DFT results

The (10-10) surface of GdAuSn [P63mc] (4.0 Å film) was studied in HISS (remark: doubtful: it includes the strain energy of another functional's geometry), where its surface energy σ equals 1.29 J/m2.
Within PET-OMAD-S (machine-learned potential), a (11-20) slab of Y₃Sb₂Se [P-3m1] (4.2 Å thick) is found to have a surface energy σ of 0.95 J/m2.
Within PET-OMat-S (machine-learned potential), a (110) slab of IrCoPtAl intermetallic [P4mm] (5.9 Å thick) is found to have a surface energy σ of 2.01 J/m2.
A (100) slab of Y₅SiSe₄ [I4/m] (13.6 Å thick) was studied in DFT-PBEsol, where its surface energy σ equals 1.03 J/m2.
Within DFT-PBEsol, a (110) slab of Pt₄Pd₄Zn intermetallic [I4/mmm] (17.4 Å thick) is found to have a surface energy σ of 1.96 J/m2.
Within HSE03, a (110) slab of radium strontium platinum oxide Ra₂SrPtO₆ [Fm-3m] (6.1 Å thick) (remark: doubtful: it includes the strain energy of another functional's geometry) is found to have a surface energy σ of 0.74 J/m2.
A (11-20) slab of WCrCN [P3m1] (7.0 Å thick) was studied in optB86b-vdW (remark: doubtful: it includes the strain energy of another functional's geometry), where its surface energy σ equals 3.45 J/m2.
A (10-10) slab of Y₃CuGa₂Al₃ intermetallic [P-62m] (12.0 Å thick) was studied in DFT-PBEsol, where its surface energy σ equals 1.43 J/m2.